When Ag$_{2}$CuInSe$_{4}$ (I-42m, tetragonal) is calculated with DFT (r2SCAN), the density of states within about 0.2 eV of the Fermi energy is 0.521 states/eV per atom. When a film, in (001) orientation, of CaCrO$_{3}$ (slab thickness of about 8 Å) is calculated with DFT (r2SCAN) (remark: not the ground state), the density of states within about 0.2 eV of the Fermi energy is 0.358 states/eV per atom, the spin polarization near the Fermi level is 100 % and the highest spin magnetic moment among all atomic sites is 2.414 μ_B. We ran hybrid DFT (HSE06) on Ag$_{4}$Zn (C2/m, monoclinic) and found that its density of states within about 0.2 eV of the Fermi energy is 0.237 states/eV per atom. When the (0 1 0) Ru$_{5}$Pt$_{2}$ surface (Immm, orthorhombic) (3.8 Å thin film) is calculated with vdW-DF, the density of states within about 0.2 eV of the Fermi energy is 1.686 states/eV per atom. We ran hybrid DFT (HSE06) on the (1 0 0) Fe$_{4}$RhPd$_{4}$ surface (I4/mmm, tetragonal) (7.9 Å thin film) and found that its density of states within about 0.2 eV of the Fermi energy is 0.318 states/eV per atom, its spin polarization near the Fermi level is -19.64 % and its highest spin magnetic moment among all atomic sites is 3.574 μ_B. When the (10-11) Cu$_{2}$SnP$_{2}$ surface (P-3m1, trigonal) (11.8 Å thin film) is calculated with hybrid DFT (HSE06), the density of states within about 0.2 eV of the Fermi energy is 0.318 states/eV per atom. When the (110) surface of LaPt (Fm-3m) (4.2 Å film) is calculated with vdW-DF-cx, the density of states within about 0.2 eV of the Fermi energy is 0.929 states/eV per atom. When the (1 1 1) Ta$_{2}$Co$_{6}$B surface (Fm-3m, cubic) (12.7 Å thin film) is calculated with DFT (r2SCAN), the density of states within about 0.2 eV of the Fermi energy is 0.495 states/eV per atom, the spin polarization near the Fermi level is -45.46 % and the highest spin magnetic moment among all atomic sites is 1.029 μ_B. We ran DFT (PBEsol) on a film, in (100) orientation, of ordered Ba$_{0.5}$Sr$_{0.5}$Au$_{2}$ (film thickness ca. 7 Å, Miller–Bravais indices {11-20} in the hexagonal parent, Cu substitution at the outermost Au positions) and found that its density of states within about 0.2 eV of the Fermi energy is 0.393 states/eV per atom. We ran DFT (PBEsol) on W5As4 (I4/m) and found that its density of states within about 0.2 eV of the Fermi energy is 0.396 states/eV per atom, its polycrystalline shear modulus in the Voigt-Reuss-Hill approximation is 99.19 GPa, its Young's modulus E in the Hill approximation is 252.8 GPa, its second-order elastic constant C$_{11}$ is 298.4 GPa, its second-order elastic constant C$_{12}$ is 152.6 GPa and its second-order elastic constant C$_{13}$ is 119.2 GPa. We ran r²SCAN+SOC on V$_{8}$Ru (I4/mmm, tetragonal) and found that its density of states within about 0.2 eV of the Fermi energy is 1.201 states/eV per atom. We ran MVS on a (10-10) film of Ni2InGa2 (about 11 Å thick (on the ordered crystal's own axes)) and found that its density of states within about 0.2 eV of the Fermi energy is 0.433 states/eV per atom. We ran DFT-LDA on the (11-20) AgZnGa surface (P3m1, trigonal) (8.8 Å thin film) and found that its density of states within about 0.2 eV of the Fermi energy is 0.300 states/eV per atom. When the (110) surface of HfNbMn2 (P4/mmm) (6.5 Å film) is calculated with DFT (PBEsol), the density of states within about 0.2 eV of the Fermi energy is 1.089 states/eV per atom, the spin polarization near the Fermi level is -44.27 % and the highest spin magnetic moment among all atomic sites is 1.946 μ_B. When the (10-10) surface of MoNiAs (P-62m) (10.3 Å film) is calculated with DFT (r2SCAN), the density of states within about 0.2 eV of the Fermi energy is 0.708 states/eV per atom. We ran DFT (r2SCAN) on the (10-10) Mg$_{3}$La$_{3}$PdAu$_{2}$ surface (P-62m, hexagonal) (20.1 Å thin film) and found that its density of states within about 0.2 eV of the Fermi energy is 0.844 states/eV per atom.